Calculated properties

(0001)-oriented InCu$_3$O$_2$ surface (space group R$\bar{3}$m), 9.7 Å film; MACE-MPA-0 (machine-learned potential); E$_{surf}$ 0.10 J m⁻²
NbMn, (010)-oriented slab, about 11 Å thick ({110} on the underlying cubic axes), with V for the outermost Mn; RPBE; near-Fermi-level density of states (DOS, window half-width ≈ 0.2 eV) 1.093 states/eV per atom; DOS spin polarization near E$_F$ 20.20 %; maximum spin magnetic moment on a single atom 2.059 Bohr magnetons
(010)-oriented CsRbSiBrI$_5$ surface (space group Imm2), 7.9 Å film; HSE06@PBE; calculated band gap E$_g$ 1.49 eV
HfNbS$_4$ (space group P2/m), nanosheet, 1 layer; PET-OMat-S (machine-learned potential) (remark: doubtful: it includes the strain energy of another functional's geometry); E$_f$ -1.25 eV/atom
CaH12O6Br2 (space group P321); DFT-PBEsol; calculated largest energy gap near the Fermi level 4.152 eV; calculated ε(lowest unoccupied) − ε(highest occupied) 4.152 eV
wurtzite silicon carbide, nitrogen dopant on a carbon site, 25% N; TPSS; calculated largest energy gap near the Fermi level 2.125 eV; calculated ε(lowest unoccupied) − ε(highest occupied) 0.000 eV [experimental value: undoped SiC (2H, P63mc): band gap 3.2 eV]
hcp aluminum; DFT-PBEsol; lattice parameter along the a axis 2.845 Å; unit-cell parameter c 4.672 Å; ρ 2.737 g/cm³; mean nearest-neighbour distance 2.845 Å; mean separation ⟨d⟩ between aluminum and its 12 closest neighbors 2.850 Å [experimental value: Al (fcc, Fm-3m): density 2.7 g/cm³]
WGeSi (space group I4mm); DFT-r2SCAN; near-Fermi-level density of states (DOS, window half-width ≈ 0.2 eV) 0.121 states/eV per atom